Computed values

When PbC [R-3m] is calculated with PBEsol, the atomic volume is 21.2 Å³/atom.